Relaxed structures from a DFT study of Cu on In's site at the In core of the 30° Shockley partial in InP (F-43m)

They can include metastable forms and reference structures, such as a clean host or a free molecule. Learned potentials proposed many of the starting structures, and made any amorphous part.

The defect in the dipole's cell (CuIn287P288), relaxed in r2SCAN:
576
Lattice="22.3452 -20.4671 0.9988 21.172 20.4671 -0.9253 0 0 16.707" pbc="T T T"
P 13.001 9.784 -0.403
In 27.544 7.23 -0.251
P 27.515 9.781 -0.254
In 15.427 10.623 -0.275
In 29.914 10.642 -0.337
P 15.463 13.19 -0.255
In 17.967 3.833 -0.151
P 17.893 6.387 -0.225
P 25.143 6.374 -0.188
In 20.31 7.226 -0.188
P 20.283 9.783 -0.208
In 22.695 10.63 -0.202
P 22.699 13.186 -0.167
In 17.888 14.039 -0.176
In 25.105 14.039 -0.2
P 22.81 2.964 -0.1
In 25.208 3.819 -0.127
P 17.961 16.601 -0.085
P 25.129 16.593 -0.12
In 20.389 17.475 -0.063
In 15.863 0.437 0.038
In 22.948 0.407 0.04
P 13.523 -0.482 0.141
In 20.72 -2.998 0.176
In 27.979 -3.018 0.245
In 13.557 -3.039 0.293
P 30.517 -7.24 0.397
P 32.964 -3.76 0.374
In 11.184 -6.566 0.482
In 32.928 -6.358 0.488
P 11.229 -4.051 0.493
P 8.742 -7.285 0.621
In 6.347 -3.001 0.736
In 35.411 -3.022 0.807
P 6.388 -0.44 0.869
In 4.056 0.483 0.987
P 42.948 -0.436 1.098
P 35.721 -0.455 1.178
In 40.561 0.445 1.164
P 4.401 3.011 1.237
In 6.852 3.842 1.302
P 6.912 6.393 1.419
In 35.999 3.942 1.468
P 35.988 6.471 1.54
P 9.973 -0.637 1.629
In 33.554 0.677 1.579
In 9.345 7.2 1.619
P 11.891 2.919 1.718
P 33.574 3.158 1.695
In 31.15 7.288 1.715
P 31.14 9.83 1.737
In 11.78 10.653 1.667
In 14.301 3.822 1.847
P 14.242 6.38 1.766
P 28.762 6.401 1.837
P 16.651 9.785 1.824
In 26.309 10.631 1.841
In 28.794 3.851 1.879
P 21.522 6.376 1.908
In 16.665 7.224 1.854
In 23.93 7.225 1.898
P 23.903 9.781 1.884
In 19.071 10.629 1.88
P 19.092 13.19 1.913
P 26.306 13.185 1.874
In 21.508 14.045 1.931
P 19.182 2.972 1.959
P 26.42 2.965 1.969
In 21.591 3.82 1.976
P 21.567 16.602 2.02
In 23.979 17.475 1.995
P 24.19 -0.449 2.127
P 31.391 -0.437 2.095
In 12.245 0.408 2.143
In 19.352 0.419 2.139
In 26.582 0.41 2.102
In 21.952 -16.575 2.236
P 24.334 -10.562 2.173
P 16.95 -0.432 2.188
P 19.54 -17.47 2.282
P 22.018 -14.035 2.315
In 24.419 -13.087 2.324
In 19.693 -9.817 2.282
In 22.054 -6.449 2.255
P 21.937 -3.866 2.261
In 17.115 -2.99 2.297
In 24.338 -3.012 2.269
In 17.236 -13.16 2.373
P 17.24 -10.618 2.414
In 26.754 -9.84 2.404
P 26.846 -7.26 2.375
P 19.611 -7.248 2.353
In 14.769 -6.408 2.442
P 14.715 -3.849 2.408
P 29.246 -3.84 2.368
In 31.669 -3.003 2.424
In 29.251 -6.42 2.462
In 9.965 -3.101 2.475
P 31.716 -10.691 2.563
In 12.387 -9.813 2.562
P 12.364 -7.266 2.607
P 34.156 -7.231 2.605
In 7.536 -6.433 2.715
In 36.588 -6.419 2.823
P 7.56 -3.883 2.774
In 7.822 0.435 2.799
P 36.646 -3.844 2.907
In 39.094 -3.007 3.002
P 2.97 -0.436 3.094
P 39.298 -0.445 3.22
In 0.587 0.452 3.15
In 36.943 0.487 3.296
P 8.133 2.931 3.374
P 37.112 3.025 3.552
In 10.589 3.723 3.745
P 10.581 6.306 3.729
In 34.791 7.281 3.652
In 32.327 3.949 3.803
P 32.368 6.475 3.795
In 12.995 7.205 3.837
P 13.002 9.782 3.776
In 29.928 10.663 3.831
In 27.544 7.246 3.926
P 27.525 9.798 3.921
In 15.424 10.63 3.902
P 15.453 13.2 3.923
P 15.527 2.967 3.973
P 29.992 3.004 3.985
In 17.952 3.813 4.032
In 25.205 3.826 4.048
P 17.886 6.373 3.955
P 25.147 6.381 3.985
In 20.304 7.221 3.991
P 20.285 9.78 3.97
In 22.699 10.633 3.976
P 22.715 13.193 4.009
In 17.88 14.04 4
In 25.125 14.055 3.976
P 22.811 2.965 4.071
P 17.941 16.602 4.091
P 25.19 16.615 4.055
In 20.367 17.469 4.113
P 20.585 -0.451 4.212
P 27.784 -0.458 4.218
In 15.666 0.42 4.238
In 22.973 0.409 4.198
In 30.137 0.466 4.157
P 23.13 -17.465 4.323
In 25.55 -16.582 4.328
In 20.733 -3.013 4.337
In 18.364 -16.587 4.379
P 25.614 -14.034 4.411
In 20.826 -13.176 4.405
P 20.83 -10.628 4.44
In 23.279 -9.829 4.357
P 23.206 -7.255 4.42
In 18.405 -6.411 4.428
In 25.618 -6.426 4.448
P 25.57 -3.853 4.383
P 18.325 -3.85 4.38
In 27.982 -3.019 4.43
P 13.224 -0.438 4.369
P 18.403 -14.039 4.461
In 28.037 -13.203 4.5
P 28.066 -10.645 4.499
In 16.03 -9.798 4.507
P 15.987 -7.247 4.515
In 13.483 -2.989 4.473
P 13.614 -10.651 4.615
In 30.487 -9.82 4.629
P 30.516 -7.239 4.573
P 32.967 -3.771 4.575
In 11.122 -6.357 4.667
In 32.933 -6.37 4.672
P 11.061 -3.767 4.686
P 8.736 -7.254 4.795
In 6.435 -2.995 4.904
In 35.413 -3.009 4.996
P 6.733 -0.437 4.993
In 4.289 0.44 5.129
P 42.863 -0.439 5.271
In 40.481 0.447 5.338
P 35.694 -0.439 5.364
P 4.44 2.99 5.401
In 6.88 3.821 5.46
P 6.928 6.379 5.581
In 35.99 3.937 5.676
P 35.983 6.468 5.738
In 9.356 7.199 5.788
In 11.784 10.654 5.846
In 33.535 0.679 5.891
P 11.841 2.885 5.926
P 33.562 3.163 5.892
P 14.229 6.357 5.949
In 31.142 7.296 5.894
P 31.137 9.836 5.905
In 14.273 3.791 6.037
P 28.755 6.405 6.011
In 16.654 7.213 6.029
P 16.647 9.777 5.996
In 26.309 10.625 6.019
P 19.191 2.969 6.132
P 26.404 2.965 6.143
In 28.776 3.858 6.076
P 21.525 6.373 6.083
In 23.933 7.221 6.075
P 23.902 9.776 6.061
In 19.068 10.626 6.054
P 19.093 13.187 6.083
P 26.3 13.177 6.057
In 21.509 14.046 6.101
In 21.598 3.817 6.152
P 21.572 16.605 6.182
In 23.984 17.484 6.151
P 24.156 -0.455 6.307
P 16.972 -0.442 6.285
P 31.363 -0.449 6.279
In 19.368 0.414 6.273
In 26.538 0.41 6.282
In 21.937 -16.595 6.417
P 19.517 -17.472 6.462
P 22.002 -14.046 6.502
In 24.424 -13.185 6.508
P 24.432 -10.634 6.528
In 19.641 -9.794 6.533
P 19.588 -7.237 6.539
In 22.01 -6.415 6.504
P 14.715 -3.859 6.533
P 21.927 -3.851 6.451
In 17.113 -2.998 6.453
In 24.336 -3.014 6.455
In 17.231 -13.169 6.565
P 17.215 -10.624 6.605
In 26.855 -9.819 6.591
P 26.852 -7.25 6.564
In 14.773 -6.414 6.599
In 29.269 -6.416 6.647
P 29.24 -3.84 6.553
In 31.666 -3.011 6.624
In 12.108 0.401 6.564
P 31.72 -10.692 6.737
In 12.387 -9.819 6.695
P 12.366 -7.274 6.694
P 34.157 -7.232 6.789
In 7.53 -6.449 6.904
In 9.931 -3.101 6.915
In 36.585 -6.403 7.005
P 7.529 -3.903 6.995
P 36.635 -3.83 7.101
In 39.085 -3.002 7.185
P 2.994 -0.422 7.18
In 7.682 0.449 7.226
In 0.598 0.447 7.261
P 39.273 -0.442 7.414
In 36.901 0.468 7.543
P 8.089 2.966 7.578
P 9.933 -0.629 7.74
P 37.1 3.014 7.749
In 34.774 7.305 7.846
In 10.558 3.742 7.942
P 10.572 6.32 7.91
In 32.322 3.958 8.012
P 32.354 6.49 7.969
In 12.992 7.209 8.015
P 13.001 9.784 7.955
In 29.915 10.641 8.01
P 15.557 2.971 8.147
P 17.894 6.385 8.129
In 27.543 7.229 8.113
P 20.284 9.782 8.145
P 27.516 9.781 8.101
In 15.426 10.629 8.075
P 15.461 13.198 8.092
P 29.982 3.002 8.154
In 17.969 3.83 8.203
In 25.207 3.816 8.238
P 25.143 6.371 8.166
In 20.311 7.225 8.166
In 22.696 10.629 8.152
P 22.699 13.185 8.186
In 17.887 14.041 8.172
In 25.105 14.039 8.153
P 25.129 16.592 8.233
In 30.093 0.458 8.326
P 22.809 2.961 8.254
P 17.96 16.602 8.258
In 20.387 17.476 8.284
P 27.739 -0.458 8.376
P 20.543 -0.441 8.399
In 15.865 0.436 8.392
In 22.946 0.404 8.388
P 23.137 -17.471 8.492
In 25.563 -16.604 8.493
In 20.711 -2.999 8.529
P 13.525 -0.482 8.495
In 18.345 -16.598 8.568
P 25.626 -14.054 8.596
P 18.398 -14.048 8.646
In 20.818 -13.193 8.605
P 20.82 -10.64 8.637
In 23.243 -9.808 8.637
P 23.208 -7.248 8.617
In 18.382 -6.396 8.628
In 25.624 -6.421 8.646
P 25.564 -3.856 8.564
P 18.3 -3.836 8.561
In 13.557 -3.038 8.647
In 27.974 -3.011 8.615
In 28.055 -13.225 8.668
P 28.082 -10.661 8.694
In 16.007 -9.787 8.702
P 15.964 -7.233 8.698
P 13.584 -10.614 8.797
In 30.504 -9.823 8.811
P 30.519 -7.244 8.757
In 11.185 -6.566 8.835
P 11.23 -4.051 8.846
P 32.975 -3.768 8.759
In 32.935 -6.359 8.854
P 8.743 -7.286 8.97
In 6.348 -3.003 9.089
In 35.414 -2.936 9.191
P 6.389 -0.442 9.22
In 4.057 0.479 9.338
P 42.937 -0.433 9.432
In 40.544 0.438 9.49
P 35.591 -0.387 9.573
P 4.402 3.008 9.597
In 6.855 3.836 9.657
P 6.916 6.388 9.778
In 35.93 3.909 9.865
P 35.979 6.45 9.907
P 9.974 -0.638 9.983
In 9.35 7.199 9.974
In 11.782 10.655 10.026
P 11.892 2.918 10.073
P 33.525 3.131 10.052
P 14.243 6.379 10.121
In 31.141 7.305 10.074
P 31.137 9.844 10.088
In 14.302 3.821 10.201
P 28.763 6.391 10.193
In 16.665 7.225 10.205
P 16.651 9.786 10.172
P 23.905 9.779 10.238
In 19.071 10.631 10.232
In 26.311 10.631 10.197
P 26.306 13.185 10.228
P 19.186 2.97 10.314
P 26.423 2.964 10.329
In 21.595 3.817 10.334
In 28.81 3.835 10.277
P 21.525 6.374 10.262
In 23.934 7.222 10.255
P 19.091 13.191 10.263
In 21.506 14.047 10.283
In 23.977 17.475 10.347
P 31.26 -0.462 10.386
P 21.564 16.604 10.369
P 24.167 -0.454 10.484
P 16.955 -0.431 10.542
In 12.246 0.408 10.497
In 19.358 0.417 10.497
In 26.554 0.408 10.468
P 19.528 -17.477 10.636
In 21.943 -16.601 10.595
P 21.926 -3.851 10.625
In 24.335 -3.012 10.641
P 22.007 -14.052 10.688
In 24.43 -13.198 10.701
P 24.431 -10.646 10.746
In 19.639 -9.796 10.747
P 19.589 -7.239 10.715
In 22.01 -6.414 10.718
P 29.222 -3.856 10.729
In 17.115 -2.988 10.659
In 33.499 0.665 10.685
In 17.22 -13.176 10.751
P 17.215 -10.629 10.778
In 26.852 -9.827 10.782
P 26.845 -7.26 10.75
In 14.769 -6.404 10.804
In 29.259 -6.423 10.827
P 14.715 -3.847 10.762
In 9.965 -3.102 10.829
In 31.632 -2.976 10.773
P 31.717 -10.691 10.926
In 12.388 -9.809 10.922
P 12.365 -7.262 10.961
P 34.16 -7.231 10.967
In 7.537 -6.436 11.067
P 7.56 -3.885 11.127
In 36.59 -6.409 11.172
In 7.82 0.432 11.154
P 36.659 -3.842 11.255
In 39.106 -3.007 11.354
P 2.966 -0.435 11.442
In 0.581 0.451 11.493
P 39.359 -0.456 11.564
In 36.977 0.391 11.648
P 8.131 2.928 11.731
P 37.105 2.967 11.905
In 34.786 7.287 12.014
In 10.588 3.722 12.099
P 10.58 6.306 12.086
P 13.002 9.78 12.132
In 32.38 3.996 12.174
P 32.354 6.52 12.154
In 12.994 7.204 12.192
In 29.928 10.665 12.189
P 15.527 2.967 12.327
P 30.043 2.968 12.34
P 17.887 6.374 12.307
P 25.152 6.377 12.342
In 20.304 7.222 12.344
In 27.552 7.241 12.284
P 20.285 9.781 12.322
P 27.527 9.795 12.276
In 15.425 10.626 12.252
In 22.698 10.635 12.329
P 15.456 13.193 12.269
In 25.124 14.056 12.33
P 22.817 2.965 12.43
In 17.953 3.814 12.385
In 25.214 3.82 12.411
P 22.713 13.195 12.362
In 17.881 14.036 12.354
P 17.948 16.596 12.445
P 25.187 16.616 12.409
In 30.123 0.39 12.519
In 20.37 17.468 12.467
P 27.742 -0.461 12.582
P 20.589 -0.449 12.575
In 15.668 0.42 12.593
In 22.979 0.41 12.57
P 23.129 -17.467 12.681
In 18.33 -16.604 12.737
In 25.549 -16.586 12.693
P 25.557 -3.861 12.746
P 18.326 -3.847 12.738
In 20.734 -3.01 12.721
P 13.226 -0.437 12.723
P 18.402 -14.052 12.822
P 25.614 -14.039 12.804
In 20.821 -13.183 12.796
P 20.829 -10.634 12.832
P 23.201 -7.26 12.813
In 18.408 -6.407 12.824
In 25.612 -6.43 12.84
In 13.484 -2.988 12.83
In 27.965 -3.015 12.791
In 28.036 -13.203 12.855
P 28.065 -10.646 12.893
In 16.034 -9.793 12.89
In 23.277 -9.833 12.91
P 15.99 -7.243 12.873
P 30.523 -7.234 12.933
P 32.985 -3.74 12.909
P 13.619 -10.643 12.974
In 30.487 -9.814 12.995
In 11.121 -6.355 13.023
In 32.934 -6.335 13.022
P 11.061 -3.765 13.04
P 8.736 -7.252 13.15
In 6.433 -2.996 13.258
P 6.728 -0.438 13.347
In 35.451 -2.983 13.351
In 4.282 0.44 13.484
In 33.599 0.657 13.494
P 42.89 -0.443 13.626
In 40.514 0.446 13.687
P 35.846 -0.474 13.785
P 4.437 2.988 13.763
In 6.875 3.825 13.815
P 6.922 6.382 13.94
In 35.969 3.92 14.008
P 35.994 6.458 14.083
In 9.348 7.201 14.142
P 33.583 3.107 14.226
In 11.779 10.658 14.198
P 11.84 2.885 14.28
P 14.228 6.356 14.302
In 31.141 7.307 14.256
P 16.646 9.777 14.349
P 31.136 9.845 14.268
In 14.272 3.79 14.39
In 28.814 3.835 14.401
P 21.526 6.375 14.437
P 28.762 6.392 14.366
In 16.653 7.213 14.382
In 23.934 7.222 14.427
P 23.902 9.778 14.414
In 19.067 10.625 14.408
In 26.309 10.626 14.371
P 19.092 13.187 14.439
P 26.299 13.178 14.41
P 19.19 2.972 14.486
P 26.427 2.965 14.505
In 21.598 3.819 14.506
In 21.508 14.046 14.456
P 21.57 16.604 14.539
In 23.982 17.485 14.507
P 16.973 -0.441 14.64
P 31.497 -0.381 14.598
In 19.369 0.418 14.633
P 24.17 -0.451 14.679
In 26.557 0.409 14.66
P 19.525 -17.471 14.808
In 21.937 -16.574 14.775
P 21.933 -3.869 14.815
In 17.116 -2.996 14.815
In 24.332 -3.013 14.826
P 22.014 -14.034 14.875
In 17.233 -13.164 14.928
In 24.413 -13.081 14.883
P 26.848 -7.256 14.935
P 19.61 -7.247 14.902
P 14.716 -3.857 14.888
P 29.254 -3.833 14.894
In 31.662 -2.927 14.927
In 12.106 0.401 14.918
P 17.241 -10.619 14.967
In 19.694 -9.816 14.995
In 26.752 -9.835 14.963
P 12.367 -7.269 15.049
In 14.775 -6.413 14.96
In 22.054 -6.449 14.968
In 29.254 -6.41 14.998
P 31.717 -10.691 15.097
P 24.327 -10.562 15.1
In 12.387 -9.814 15.05
P 34.157 -7.228 15.135
In 7.53 -6.449 15.26
P 7.528 -3.903 15.349
In 9.929 -3.1 15.268
In 36.592 -6.427 15.356
P 36.661 -3.862 15.443
In 39.101 -3.004 15.541
P 2.993 -0.423 15.539
In 0.6 0.454 15.625
In 7.678 0.451 15.58
P 39.358 -0.453 15.785
In 37.003 0.472 15.846
P 8.086 2.967 15.931
P 9.93 -0.628 16.093
P 37.132 3.015 16.078
In 34.781 7.309 16.174
In 10.555 3.743 16.295
In 32.36 3.943 16.288
P 10.569 6.321 16.263
P 32.367 6.478 16.323
In 12.988 7.209 16.367
P 15.555 2.972 16.5
P 30.016 3.003 16.51
In 30.184 0.455 16.626
P 27.816 -0.453 16.744
P 23.137 -17.467 16.845
In 25.557 -16.578 16.847
P 20.545 -0.438 16.756
In 18.369 -16.577 16.914
P 25.573 -3.869 16.915
P 18.306 -3.838 16.915
P 18.43 -14.032 16.995
P 25.613 -14.037 16.95
In 28.033 -13.207 17.021
In 20.834 -13.077 16.957
P 21.057 -10.559 16.99
P 28.062 -10.649 17.046
Cu 23.239 -9.795 16.99
P 23.219 -7.484 16.97
In 25.532 -6.458 16.995
In 18.398 -6.404 16.981
P 13.587 -10.611 17.147
In 16.014 -9.791 17.051
P 15.971 -7.233 17.051
In 30.477 -9.822 17.163
